crystal	symmetry	system	functional	surface energy [J/m2]
orthorhombic CsIn2GaTh3Te3	Immm	(0 0 1) slab	r²SCAN+rVV10	0.28
monoclinic La5Ge3	C2/m	(1 1 -1) slab	DFT (r2SCAN)	0.85
triclinic BaLaMgWO5N	P1	(0 1 0) slab	DFT (r2SCAN)	1.31
Nb11VB23H	Cm	(102) surface	DFT (r2SCAN)	2.02
MgFeRh2	Fm-3m	(110) surface	DFT (r2SCAN)	1.95
tetragonal In2SnBi	P4mm	(1 1 3) slab	r²SCAN+rVV10	0.43
monoclinic WReON3H2	Pm	(0 0 1) slab	r²SCAN+rVV10	1.10
monoclinic Sc5HfN5	C2/m	(2 0 -1) slab	r²SCAN+rVV10	1.70
hexagonal AcGe3	P6_3/mmc	(10-12) slab	DFT (r2SCAN)	0.54
monoclinic RbPb26Se26F	Cm	(0 1 0) slab	DFT (r2SCAN)	0.34
CsIr2B2	Fddd	(101) surface	r²SCAN+rVV10	0.70
(SF6)(F2)	C2/c	(100) surface	r²SCAN+rVV10	0.11